First-principles data

* substitutional Se replacing the dangling-bond N of the Ga3 back-bonded site near a Si$_3$N$_4$–polar GaN interface, 1.0 Å into the GaN from interface 2, the N face, (000-1), of GaN against Si3N4: HSE06 (remark: one site in one model) net spin moment (charge state +2) 0.00 μB, length of the Se atom's shortest bond, to N (charge state +2) 1.898 Å, intrinsic atomic orbital (IAO) charge of the Se atom (charge state +2) 0.36 e
* missing N atom near the interface of a HfO$_2$ film on GaN(0001), 4.1 Å into the GaN from interface 1, the Ga face, (0001), of GaN against HfO2, at a site bonded to 4 Ga: HSE06 (remark: one site in one model) net spin moment (charge state -1) 0.00 μB, shortest distance across the vacancy, Ga-Ga (charge state -1) 2.64 Å
* isolated nitrogen atom on freestanding graphene with a one-ring, six-atom nanopore whose 6 rim carbons are replaced by oxygen, where it lands: HSE06-D3(BJ) on r2SCAN+rVV10 geometries (remark: bonds of the sheet break open) net spin moment 1 μB
* isolated fluorine atom on freestanding graphene with a one-ring, six-atom nanopore whose 6 rim carbons are replaced by nitrogen, at the transition state for passing through: HSE06-D3(BJ) on r2SCAN+rVV10 geometries net spin moment 1 μB
* one F guest atom on free-standing monolayer 1H-WSe$_2$ with a top-and-bottom pair of V_Se (closest possible), at the transition state for passing through: RPBE-D3(0) on r2SCAN+rVV10 geometries (remark: bonds of the sheet break open) net spin moment 1 μB
* substitutional Se replacing the dangling-bond N of the Ga3 back-bonded site near a SiO$_2$–polar GaN interface, 1.1 Å into the GaN from interface 2, the N face, (000-1), of GaN against SiO2: HSE06 (remark: one site in one model) net spin moment (charge state +1) 1 μB, length of the Se atom's shortest bond, to Ga (charge state +1) 2.362 Å, intrinsic atomic orbital (IAO) charge of the Se atom (charge state +1) 0.23 e, largest Hirshfeld spin of one atom, on Se (charge state +1) 0.38 μB
* one Si atom on free-standing graphene with a four-atom hole (one C and its three neighbours), at the transition state for passing through: r2SCAN+rVV10 (remark: bonds of the sheet break open; the spin state depends on the k-mesh) net spin moment 1 μB
* near-interfacial H_i defect in an a-La$_2$O$_3$/a-SiO$_2$ stack, 3.1 Å into the amorphous La2O3 from interface 1, bonded to 1 La + 1 O at charge +1, bonded to 3 La at charge -1: HSE06 (remark: one site in one model) net spin moment (charge state -1) 0.00 μB, length of the H atom's shortest bond, to La (charge state -1) 2.374 Å, intrinsic atomic orbital (IAO) charge of the H atom (charge state -1) -0.29 e
* H interstitial near SiO$_2$ on both polar faces of Al$_{0.25}$Ga$_{0.75}$N, 3.6 Å into the amorphous SiO2 from interface 1, the metal face, (0001), of Al0.25Ga0.75N against SiO2, bonded to 1 O at charge +1, bonded to 1 Si at charge -1: HSE06 (remark: one site in one model; its depth differs with its charge) net spin moment (charge state +1) 0.00 μB, length of the H atom's shortest bond, to O (charge state +1) 0.989 Å, intrinsic atomic orbital (IAO) charge of the H atom (charge state +1) 0.42 e
* N_O near the a-SiO$_2$/a-InGaZnO$_4$ interface, 0.8 Å into the amorphous InGaZnO4 from interface 1, at a site bonded to 1 Ga + 1 In + 1 Si: HSE06 (remark: one site in one model) net spin moment (charge state +5) 0.00 μB, length of the N atom's shortest bond, to O (charge state +5) 1.216 Å, intrinsic atomic orbital (IAO) charge of the N atom (charge state +5) 0.36 e
* O vacancy near the interface of HfO$_2$/SiO$_2$ on the (110) surface of Si, 0.2 Å into the amorphous SiO2 from interface 1, the upper (110) face of Si against SiO2, at a site bonded to 2 Si: HSE06 (remark: one site in one model) net spin moment (charge state +1) 1 μB, shortest distance across the vacancy, Si-Si (charge state +1) 3.80 Å, largest Hirshfeld spin of one atom, on Si (charge state +1) 0.54 μB
* substitutional Hf on the Si site near the interface of orthorhombic Hf$_{0.5}$Zr$_{0.5}$O$_2$(100) on amorphous SiO$_2$, 2.1 Å into the amorphous SiO2 from interface 2, at a site bonded to 4 O: HSE06 (remark: one site in one model; its depth differs with its charge) net spin moment (charge state +2) 0.00 μB, length of the Hf atom's shortest bond, to O (charge state +2) 1.922 Å, intrinsic atomic orbital (IAO) charge of the Hf atom (charge state +2) 1.67 e
* Re_i (intralayer) in free-standing monolayer 2H-MoS$_2$: HSE06 (remark: the same atoms are lower as another defect; such sites, shapes and spins missed their lab check) net spin moment (charge +1) 0.0 μB, distance from the Re atom to its nearest neighbour, Mo (charge +1) 2.19 Å, Bader charge of the Re atom (charge +1) 0.75 e, net spin moment (charge 0) 1 μB, distance from the Re atom to its nearest neighbour, S (charge 0) 2.23 Å, Bader charge of the Re atom (charge 0) 0.70 e
* interstitial O near SiO$_2$ on Si-strained Si$_{0.5}$Ge$_{0.5}$(001), 0.3 Å into the amorphous SiO2 from interface 1, bonded to 2 Si at charge 0, bonded to 2 Si at charge -2: HSE06 (remark: one site in one model; its rebonding leaves an atom further out short of a bond) net spin moment (charge state -2) 0.00 μB, length of the O atom's shortest bond, to Si (charge state -2) 1.624 Å, intrinsic atomic orbital (IAO) charge of the O atom (charge state -2) -0.93 e
* Cu on Si's site near the interface of pseudomorphic Si0.75Ge0.25 on Si(001), 2.0 Å into the Si from interface 1, at a site bonded to 4 Si: HSE06 (remark: one site in one model) net spin moment (charge state -2) 1 μB, length of the Cu atom's shortest bond, to Si (charge state -2) 2.273 Å, intrinsic atomic orbital (IAO) charge of the Cu atom (charge state -2) 0.67 e, largest Hirshfeld spin of one atom, on Cu (charge state -2) 0.20 μB
* O vacancy with added N near the amorphous HfO$_2$/amorphous InGa$_3$Zn$_2$O$_8$ interface, 0.2 Å into the amorphous HfO2 from interface 1: HSE06 (remark: one site in one model) net spin moment (charge state +5) 0.00 μB, length of the N atom's shortest bond, to O (charge state +5) 1.207 Å, intrinsic atomic orbital (IAO) charge of the N atom (charge state +5) 0.34 e